| formula | system | method | remark | BE(Ru 3d5/2) relative to the Fermi edge with single-line experimental calibration [eV] | ΔBE(Ru 3d5/2) vs. the substrate peak [eV] |
|---|---|---|---|---|---|
| adsorbate-free Ru (0001) facet | surface Ru atom (bonded to 2 H and 9 Ru; 0.1 Å above the adsorbate-free surface's top heavy atom) beside intact adsorbed H2, coverage 0.99 × 10¹⁴ cm⁻² | RPBE ΔSCF on r²SCAN+rVV10 geometries | partly dissociated, with a bond stretched by over 18%; at best metastable, as a reacted form is lower | 279.80 | -0.20 |